1. VNbMo2O10 in P4mm, No. 99, neutral O monovacancy (next to 1 Mo and 1 Nb), cell size N_atoms = 28: DFT (r2SCAN) density of states within about 0.4 eV of the Fermi energy 0.153 states/eV per atom, degree of spin polarisation around E_F -12.08 %, net spin magnetisation per cell 2.038 μB, largest atomic spin magnetic moment 0.667 μB
2. In3S4 in P-1, No. 2, Se substitutional on S (5-fold site), 1/20 substitution: BEEF-vdW (remark: doubtful: the cells may differ in a second way, such as a distortion that only some of them made, so their differences needn't come from the stated change) density of states within about 0.4 eV of the Fermi energy 0.203 states/eV per atom
3. Ba2MgPd4Sb3 in P-4m2, No. 115, neutral interstitial B atom, cell size N_atoms = 30: DFT (PBEsol) density of states within about 0.4 eV of the Fermi energy 0.413 states/eV per atom
4. Ag5Au3 in Pmm2, No. 25: DFT (LDA) density of states within about 0.4 eV of the Fermi energy 0.279 states/eV per atom
5. SnSi5C4Ge2 in Pmm2: GFN1-xTB (tight binding) density of states within about 0.4 eV of the Fermi energy 0.054 states/eV per atom
6. MoNi5 in F-43m, No. 216: DFT (PBEsol) density of states within about 0.4 eV of the Fermi energy 0.993 states/eV per atom
7. Ti9ZnIn2 in P4/mmm, No. 123, neutral Ti monovacancy (site 4 of 4), cell size N_atoms = 24: hybrid DFT (HSE06) density of states within about 0.4 eV of the Fermi energy 0.886 states/eV per atom
8. Mg2Ag2In in P4/mbm, No. 127, Zn substitutional on In, 1/6 substitution: DFT (r2SCAN) (remark: doubtful) density of states within about 0.4 eV of the Fermi energy 0.248 states/eV per atom
9. AgP2VS6 in P2/c, No. 13: optB88-vdW (remark: not the ground state) density of states within about 0.4 eV of the Fermi energy 0.269 states/eV per atom, degree of spin polarisation around E_F 67.84 %, largest atomic spin magnetic moment 1.838 μB
10. CoAl5 in I4/mcm, No. 140, Fe substitutional on Co, 1/4 substitution: MS1 density of states within about 0.4 eV of the Fermi energy 0.377 states/eV per atom
11. D0c Pt3Al, Cr substitutional on Al, 1/8 substitution: DFT (r2SCAN) density of states within about 0.4 eV of the Fermi energy 0.612 states/eV per atom, degree of spin polarisation around E_F 15.78 %, largest atomic spin magnetic moment 3.005 μB
12. Pd8GaTe2 in P-1, No. 2: rev-vdW-DF2 density of states within about 0.4 eV of the Fermi energy 0.433 states/eV per atom